CsLaGe₂Br₈ (P1̄) by r²SCAN+rVV10 => minimum Ge–Br interatomic distance 2.44 Å, minimum La–Br interatomic distance 2.90 Å, minimum Cs–Br interatomic distance 3.48 Å
Pt₃CuAu₂ (P3̄m1) by r²SCAN => minimum Pt–Cu interatomic distance 2.61 Å, distance between nearest gold atoms 2.79 Å, distance between nearest platinum atoms 2.79 Å
Rb2Tl2SnBr6 (C2/m) by r²SCAN+rVV10 => minimum Sn–Br interatomic distance 2.99 Å, minimum Tl–Br interatomic distance 3.26 Å, minimum Rb–Br interatomic distance 3.37 Å
TlAgBeF₄ (P2₁/m) by r²SCAN => minimum Be–F interatomic distance 1.55 Å, minimum Ag–F interatomic distance 2.35 Å, minimum Tl–F interatomic distance 2.70 Å
Ca₂PtZn₄Ge₃ (P4̄m2) by r²SCAN => minimum Zn–Ge interatomic distance 2.43 Å, minimum Pt–Zn interatomic distance 2.55 Å, minimum Ca–Zn interatomic distance 3.14 Å
Y2Cu6Al (P-3m1) by r²SCAN => distance between nearest copper atoms 2.46 Å, minimum Cu–Al interatomic distance 2.55 Å, minimum Y–Cu interatomic distance 2.90 Å
BiFe₂SnO₆ (P1) by r²SCAN+U => minimum Fe–O interatomic distance 1.95 Å, minimum Sn–O interatomic distance 2.06 Å, minimum Bi–O interatomic distance 2.30 Å
Na₃BeO₃ (P2₁/c) by r²SCAN => minimum Be–O interatomic distance 1.63 Å, minimum Na–O interatomic distance 2.23 Å
Ba₅Fe₄S₁₁ (Pmn2₁) by r²SCAN+rVV10 => minimum Fe–S interatomic distance 2.21 Å, minimum Ba–S interatomic distance 3.12 Å
Fr₂NiI₅ (I4mm) by r²SCAN+U+rVV10 => minimum Ni–I interatomic distance 2.64 Å, minimum Fr–I interatomic distance 3.97 Å
TlSnCl3 (Cmcm) by r²SCAN+rVV10 => minimum Sn–Cl interatomic distance 2.80 Å, minimum Tl–Cl interatomic distance 3.17 Å
LaNpO2Cl2 (P4mm) by r²SCAN+U => minimum Np–O interatomic distance 2.37 Å, minimum La–O interatomic distance 2.38 Å, minimum Np–Cl interatomic distance 3.12 Å